Simulation summary

formula, symmetry, case, experiment, functional, result
Rh5CuIn4Ga2, Pmmn, (001) slab, -, r2SCAN, adsorption energy of intact H2 (r²SCAN) -0.34 eV
W2OsN, P63/mmc, -, -, r2SCAN, bulk elastic modulus 391 GPa
Bi2MgTe4, C2/m, -, -, r²SCANh, E_form -0.48 eV atom⁻¹
MnNi, P21/m, -, -, r2SCAN, density 7.62 g/cc; energy relative to competing phases 24 meV/atom; cohesive energy (E_coh) 4.21 eV atom⁻¹; total density of states (TDOS) at EF 0.41 per eV per atom
Sr5Pt2CuAgSb4Cl2, R3m, -, -, "r²SCAN+rVV10, for its lowest face", surface energy γ 0.19 J/m2; workfunction ϕ 4.25 eV
IrOsSbTeSeS, Pc, -, -, r²SCAN+rVV10, bulk elastic modulus 157 GPa
NiAlBO4, Pnma, (011) surface, -, r²SCAN+U, surface energy per unit area 1.58 J/m2
Lu27In7ZrN35, R3, (10-11) slab, -, r2SCAN, surface energy per unit area 1.79 J/m2
Ta2WN5, C2/m, (010) surface, -, r2SCAN, surface energy per unit area 1.25 J/m2
TlAgMgCdSe4, I-4, -, -, r2SCAN, bulk elastic modulus 48 GPa
PaO(BO3), P-1, -, -, r²SCAN+rVV10, V/N 14.9 Å^3/atom
Pr3Si2, R-3, -, Pr3Si2 (P4/mbm): density 6.044 g/cm³ (X-ray), PBEsol, density 5.91 g/cc; energy relative to competing phases 68 meV/atom; total density of states (TDOS) at EF 1.42 per eV per atom